At the GGA-PBEsol level, Cd5 S5 Se1 Zn1 (P2) shows a directional harmonic mean hole mass ⟨1/m_h*⟩⁻¹ of 0.297 m₀, an arithmetic mean of the Voigt and Reuss shear moduli of 19.06 GPa, a Young's modulus E in the Hill approximation of 51.87 GPa, a highest phonon frequency at q = 0 for the cell used in the calculation of 295.9 cm-1, a mixing enthalpy with respect to C222 Zn6S5Se and C222 Cd6S5Se of 4.752 meV per atom and a Poisson's ratio (Voigt–Reuss–Hill average) of 0.361.
At the HSE level, Ba2 Ga1 In1 O5 (Cm) shows a directional harmonic mean hole mass ⟨1/m_h*⟩⁻¹ of 2.865 m₀ and a mixing enthalpy with respect to C2/m Ba2In2O5 and C2/m Ba2Ga2O5 of 16.68 meV per atom.
According to r²SCAN, Br4 Fr1 K2 Rb1 (P2/m) (remark: doubtful) has a directional harmonic mean hole mass ⟨1/m_h*⟩⁻¹ of 1.516 m₀.
At the BLYP level, Ba2 Pb3 Sn1 Te6 (Cm) shows a directional harmonic mean hole mass ⟨1/m_h*⟩⁻¹ of 0.287 m₀.
According to LAK, Pt1 S8 Sn3 (R-3m) has a directional harmonic mean hole mass ⟨1/m_h*⟩⁻¹ of 1.042 m₀.
At the r²SCAN+D3(BJ) level, a freestanding sheet of Hf1 S3 Se3 Zr2 (Cm) (1-layer) shows a directional harmonic mean hole mass ⟨1/m_h*⟩⁻¹ of 0.229 m₀.
According to N12, Ag1 Ca2 In1 Se4 (I-42m) has a directional harmonic mean hole mass ⟨1/m_h*⟩⁻¹ of 3.924 m₀, an arithmetic mean of the Voigt and Reuss shear moduli of 5.03 GPa, a Young's modulus E in the Hill approximation of 14.45 GPa, an elastic stiffness c11 of 42.52 GPa, an elastic stiffness c12 of 38.14 GPa and an elastic stiffness c13 of 35.03 GPa.
At the r²SCAN+SOC level, tin monoxide (SnO) (Pca21) shows a directional harmonic mean hole mass ⟨1/m_h*⟩⁻¹ of 0.842 m₀.
According to GGA-PBEsol, SrAg2Te2 (C2/c) (remark: doubtful) has a directional harmonic mean hole mass ⟨1/m_h*⟩⁻¹ of 0.381 m₀.
According to GGA-PBEsol, Ca1 Sr4 Te5 (I4/mmm) has a directional harmonic mean hole mass ⟨1/m_h*⟩⁻¹ of 0.325 m₀, an arithmetic mean of the Voigt and Reuss shear moduli of 22.35 GPa, a Young's modulus E in the Hill approximation of 55.69 GPa, an elastic stiffness c11 of 64.54 GPa and an elastic stiffness c12 of 33.80 GPa.
At the r²SCAN level, Cd3 S1 Se2 Te3 Zn3 (Cm) (remark: doubtful) shows a directional harmonic mean hole mass ⟨1/m_h*⟩⁻¹ of 0.270 m₀.
According to r²SCAN+D3(BJ), Al2 Br2 I4 Sn1 (P1) has a directional harmonic mean hole mass ⟨1/m_h*⟩⁻¹ of 1.061 m₀ and a mixing enthalpy with respect to R3 Al2SnI6 and R3 Al2SnBr6 of -1.275 meV per atom.
According to GGA-PBEsol, cassiterite (tin dioxide) has a directional harmonic mean hole mass ⟨1/m_h*⟩⁻¹ of 1.390 m₀.
According to HSE, Al3 As4 Ga1 In2 Sb2 (P1) has a directional harmonic mean hole mass ⟨1/m_h*⟩⁻¹ of 0.173 m₀ and a mixing enthalpy with respect to Cm InAl2As2Sb and Cm InGa2As2Sb of -2.071 meV per atom.
According to GGA-PBEsol, Se1 Sr6 Te5 (C2/m) has a directional harmonic mean hole mass ⟨1/m_h*⟩⁻¹ of 0.338 m₀.
According to GGA-PBEsol, Bi1 Ge1 Li1 Te3 (P3m1) has a directional harmonic mean hole mass ⟨1/m_h*⟩⁻¹ of 0.290 m₀, an arithmetic mean of the Voigt and Reuss shear moduli of 23.21 GPa, a Young's modulus E in the Hill approximation of 57.96 GPa, an elastic stiffness c11 of 77.03 GPa and an elastic stiffness c12 of 20.95 GPa.
At the r²SCAN+D3(BJ) level, I6 Na2 Pt1 (R-3) shows a directional harmonic mean hole mass ⟨1/m_h*⟩⁻¹ of 0.638 m₀.
According to vdW-DF-C09, a sheet of InSe (remark: doubtful) has a directional harmonic mean hole mass ⟨1/m_h*⟩⁻¹ of 4.308 m₀.
At the PBEsol+D3(BJ) level, Al2 Ga1 S3 (C2/m) shows a directional harmonic mean hole mass ⟨1/m_h*⟩⁻¹ of 1.997 m₀.
At the MS-B86bl level, As1 P1 S3 Sb4 Te1 (Cm) (remark: doubtful: the gap is so narrow that the bands may be inverted) shows a directional harmonic mean hole mass ⟨1/m_h*⟩⁻¹ of 0.167 m₀.
According to PBEsol+D3, sodium antimony disulfide (NaSbS2) (C2/m) (remark: doubtful) has a directional harmonic mean hole mass ⟨1/m_h*⟩⁻¹ of 0.755 m₀.
At the GGA-PBEsol level, Br4 Cl4 Li3 Mn2 Na1 (Pm) (remark: doubtful) shows a directional harmonic mean hole mass ⟨1/m_h*⟩⁻¹ of 2.288 m₀.
According to DFT-LDA, Al3 In2 Sb5 (I-4m2) has a directional harmonic mean hole mass ⟨1/m_h*⟩⁻¹ of 0.088 m₀.
At the HSE level, Al3 As1 In1 P1 Sb2 (Amm2) shows a directional harmonic mean hole mass ⟨1/m_h*⟩⁻¹ of 0.217 m₀ and a mixing enthalpy with respect to Amm2 Al4PAsSb2 and Amm2 In4PAsSb2 of 20.98 meV per atom.